Calculated properties

Y12Co6Ag (Im-3)
functional: r2SCAN
volume dependence of the magnetic moment, ∂ln m/∂ln V: 3.69
bulk modulus B: 48.3 GPa